DFT results

compound  theory  TS Ru···C distance (bond cleavage) [Å]  absolute value of the transition-state imaginary frequency, frozen slab [cm⁻¹]  transition-state net Bader charge of the adsorbate [e]  ΔE<sub>ZPE</sub>‡ for the forward reaction [eV]
decomposition of surface-bound Ru(cyclo-CH<sub>2</sub>CHCHCHCHCH)(CO)<sub>3</sub> to adsorbed Ru(CO)<sub>3</sub> and adsorbed cyclo-CH<sub>2</sub>CHCHCHCHCH on ruthenium (10-15)  rev-vdW-DF2  2.59  175  -1.28  0.01